Computed values

rev-vdW-DF2//r2SCAN+rVV10 run on HfF4(100), reaction Hf* + 4 F* + 2 THF(g) → Hf vacancy + HfF4(THF)2(g) at a top Hf atom (originally bonded to 6 F), 1.52 nm² cell (remark: not checked against measurements) finished: overall energy of reaction per atom etched = 0.96 eV